Calculated properties

Within rev-vdW-DF2, C adlayer on the mixed Al/Ru-terminated RuAl(110) surface (1.01 nm² cell) (remark: not checked against measurements; the surface itself rearranges; at best metastable in rev-vdW-DF2) is found to have an average formation energy per adsorbate with respect to CH$_{4}$ and H$_{2}$ gases, 11.8 adsorbates/nm² of 2.50 eV.
Within RPBE//rev-vdW-DF2, Al adatom overlayer on Ru(10$\bar{1}$1) (0.93 nm² cell) (remark: not checked against measurements) is found to have an average formation energy per adsorbed species at 1.1 per square nanometre, referred to solid aluminum of -1.19 eV, an average formation energy per adsorbed species at 4.3 per square nanometre, referred to solid aluminum of -1.22 eV, an average formation energy per adsorbed species at 7.6 per square nanometre, referred to solid aluminum of -1.22 eV, an average formation energy per adsorbed species at 9.7 per square nanometre, referred to solid aluminum of -1.14 eV, an average formation energy per adsorbed species at 11.9 per square nanometre, referred to solid aluminum of -1.10 eV and an average formation energy per adsorbed species at 15.1 per square nanometre, referred to solid aluminum of -1.02 eV.
an adlayer of Cp on N-terminated ε-TaN(10-11) (1.12 nm² cell) was studied in r2SCAN+rVV10//rev-vdW-DF2 (remark: not checked against measurements; lies above a mixture of thinner and denser layers in rev-vdW-DF2), where its average formation energy per adsorbate with respect to CH$_{4}$ and H$_{2}$ gases, 2.7 adsorbates/nm² equals 4.48 eV.
Within rev-vdW-DF2, NH$_{2}$ on TiN(100) with mixed N/Ti termination (1.07 nm² cell) (remark: not checked against measurements) is found to have an average formation energy per adsorbate with respect to NH$_{3}$ and H$_{2}$ gases, 12.1 adsorbates/nm² of -0.23 eV.
Within rev-vdW-DF2, an adlayer of BH on Mo(110) (1.12 nm² cell) is found to have an average formation energy per adsorbate with respect to BH$_{3}$ and H$_{2}$ gases, 0.9 adsorbates/nm² of -1.66 eV, an average formation energy per adsorbate with respect to BH$_{3}$ and H$_{2}$ gases, 5.3 adsorbates/nm² of -1.99 eV, an average formation energy per adsorbate with respect to BH$_{3}$ and H$_{2}$ gases, 8.0 adsorbates/nm² of -1.95 eV, an average formation energy per adsorbate with respect to BH$_{3}$ and H$_{2}$ gases, 10.7 adsorbates/nm² of -1.93 eV, an average formation energy per adsorbate with respect to BH$_{3}$ and H$_{2}$ gases, 14.3 adsorbates/nm² of -1.89 eV and an average formation energy per adsorbate with respect to BH$_{3}$ and H$_{2}$ gases, 16.9 adsorbates/nm² of -1.74 eV.
an adlayer of acac on Si-terminated CoSi2(111) (1.49 nm² cell, acac: acetylacetonate) was studied in optB88-vdW//rev-vdW-DF2 (remark: not checked against measurements; the surface itself rearranges; a forced packing, past saturation), where its adlayer formation energy per adsorbate at 6.1 nm⁻², from CH$_{4}$(g), H$_{2}$O(g) and H$_{2}$(g) equals 5.53 eV.
an adlayer of Me-amd on Al/Sc-terminated Al3Sc(111) (2.03 nm² cell, Me-amd: N,N'-dimethylacetamidinate) was studied in optB88-vdW//rev-vdW-DF2 (remark: not checked against measurements), where its adlayer formation energy per adsorbate at 3.4 nm⁻², from CH$_{4}$(g), NH$_{3}$(g) and H$_{2}$(g) equals 2.89 eV and its adlayer formation energy per adsorbate at 3.9 nm⁻², from CH$_{4}$(g), NH$_{3}$(g) and H$_{2}$(g) equals 3.24 eV.
C adlayer on the Al-terminated NiAl(100) surface (1.0 nm² cell) was studied in r2SCAN+rVV10//rev-vdW-DF2 (remark: not checked against measurements), where its average formation energy per adsorbate with respect to CH$_{4}$ and H$_{2}$ gases, 1.0 adsorbates/nm² equals 1.08 eV, its average formation energy per adsorbate with respect to CH$_{4}$ and H$_{2}$ gases, 4.0 adsorbates/nm² equals 1.38 eV, its average formation energy per adsorbate with respect to CH$_{4}$ and H$_{2}$ gases, 6.0 adsorbates/nm² equals 1.67 eV, its average formation energy per adsorbate with respect to CH$_{4}$ and H$_{2}$ gases, 8.0 adsorbates/nm² equals 1.81 eV and its average formation energy per adsorbate with respect to CH$_{4}$ and H$_{2}$ gases, 12.1 adsorbates/nm² equals 2.43 eV.
Within optB88-vdW//rev-vdW-DF2, Ti adlayer on the Al-terminated Al$_{3}$Ti(110) surface (1.4 nm² cell) (remark: not checked against measurements; lies above a mixture of thinner and denser layers in rev-vdW-DF2) is found to have an average formation energy per adsorbed species at 5.7 per square nanometre, referred to solid titanium of 0.51 eV and an average formation energy per adsorbed species at 8.6 per square nanometre, referred to solid titanium of 0.36 eV.
Within rev-vdW-DF2, CHC adsorbed on Ni(111) (0.85 nm² cell) (remark: not checked against measurements; the surface itself rearranges) is found to have an average formation energy per adsorbate with respect to CH$_{4}$ and H$_{2}$ gases, 8.3 adsorbates/nm² of 3.12 eV and an average formation energy per adsorbate with respect to CH$_{4}$ and H$_{2}$ gases, 9.4 adsorbates/nm² of 3.48 eV.
CHC on RhAl(110) with mixed Al/Rh termination (1.01 nm² cell) was studied in optB88-vdW//rev-vdW-DF2 (remark: not checked against measurements; the surface itself rearranges; at best metastable in rev-vdW-DF2), where its average formation energy per adsorbate with respect to CH$_{4}$ and H$_{2}$ gases, 10.9 adsorbates/nm² equals 4.19 eV.
an adlayer of N(CH3)2 on Sc/Si-terminated ScSi(010) (axes c < a < b) (1.16 nm² cell) was studied in RPBE//rev-vdW-DF2 (remark: not checked against measurements; the surface itself rearranges; a forced packing, past saturation; the program warned about an electronic state), where its adlayer formation energy per adsorbate at 6.9 nm⁻², from CH$_{4}$(g), NH$_{3}$(g) and H$_{2}$(g) equals 3.12 eV.
Within RPBE//rev-vdW-DF2, an adlayer of Cp on Si/Ti-terminated C54-TiSi2(131) (axes a < b < c) (1.11 nm² cell) (remark: not checked against measurements) is found to have an average formation energy per adsorbate with respect to CH$_{4}$ and H$_{2}$ gases, 0.9 adsorbates/nm² of 5.40 eV, an average formation energy per adsorbate with respect to CH$_{4}$ and H$_{2}$ gases, 1.8 adsorbates/nm² of 5.56 eV, an average formation energy per adsorbate with respect to CH$_{4}$ and H$_{2}$ gases, 2.7 adsorbates/nm² of 6.13 eV and an average formation energy per adsorbate with respect to CH$_{4}$ and H$_{2}$ gases, 3.6 adsorbates/nm² of 6.52 eV.
an adlayer of atomic Al on Co(0001) (0.85 nm² cell) was studied in r2SCAN+rVV10//rev-vdW-DF2 (remark: not checked against measurements; lies above a mixture of thinner and denser layers in rev-vdW-DF2; its magnetic state may differ from rev-vdW-DF2's), where its average formation energy per adsorbed species at 7.1 per square nanometre, referred to solid aluminum equals -0.57 eV and its average formation energy per adsorbed species at 16.5 per square nanometre, referred to solid aluminum equals -0.48 eV.
a layer of surface-bound CH$_{3}$C on a (110) slab of tetragonal MoSi$_{2}$ terminated by both Mo and Si atoms (1.25 nm² cell) was studied in optB88-vdW//rev-vdW-DF2 (remark: not checked against measurements; the surface itself rearranges), where its average formation energy per adsorbate with respect to CH$_{4}$ and H$_{2}$ gases, 8.8 adsorbates/nm² equals 2.04 eV, its average formation energy per adsorbate with respect to CH$_{4}$ and H$_{2}$ gases, 9.6 adsorbates/nm² equals 2.19 eV and its average formation energy per adsorbate with respect to CH$_{4}$ and H$_{2}$ gases, 10.4 adsorbates/nm² equals 2.30 eV.
Within RPBE//rev-vdW-DF2, Br adlayer on the Al-terminated Al$_{3}$Ta(110) surface (1.4 nm² cell) (remark: not checked against measurements; the surface itself rearranges; at best metastable in rev-vdW-DF2; may be far too high, as forms that rebuild the surface were set aside) is found to have an average formation energy per adsorbed species at 9.3 per square nanometre, relative to Br$_{2}$ in the gas phase of -1.27 eV.